First-principles data

Li3AsSe4 [#215]; LDA; density of states within about 0.2 eV of the Fermi level: 0.374 states/eV per atom
La4Al3Ga [C2/m]; HSE06; energy of formation: -0.52 eV/atom
ZnSb2 [#164]; PET-OMat-S (machine-learned potential); volume: 25.1 Å³/atom
LaYScAlO6 [#146], -1.5% strain applied along the [11-20] axis; PBEsol (remark: doubtful); hole mass (harmonic mean over directions): 1.802 m_e